Calculated properties

crystal & system & theory & remark & result \\
\hline
bare Ni(111) & surface Ni atom (bonded to 2 H and 9 Ni; 0.1 Å above the adsorbate-free surface's top heavy atom) beside the adsorbed product of the step H2 → H* + H* (H2 dissociates at a bond to H), coverage 1.20 per nm² & RPBE ΔSCF on r2SCAN+rVV10 geometries & the product may have lower forms; about the mean of a spin-split line & nickel 2p3/2 core-electron binding energy shift (ΔCEBE) from the same level in the substrate -0.04 eV \\
pristine (010) facet of Pnma NiSi (smallest lattice constant b) & surface Ni atom (bonded to 3 Si, and to Si of the adsorbate; 0.1 Å below the adsorbate-free surface's top heavy atom) beside intact adsorbed SiH2, areal coverage of 0.89 per square nanometer & r2SCAN ΔSCF on r2SCAN+rVV10 geometries & its lab check passed, but had no case like this; the thin slab distorts; the surface is metastable, as it has a lower form; at best metastable, as a reacted form is lower; a bond of the surface opens & nickel 2p3/2 core-electron binding energy shift (ΔCEBE) from the same level in the substrate -0.68 eV; initial-state contribution to the substrate-referenced nickel 2p3/2 binding-energy shift -0.72 eV; final-state term of ΔEB(Ni 2p3/2) relative to the substrate peak 0.04 eV \\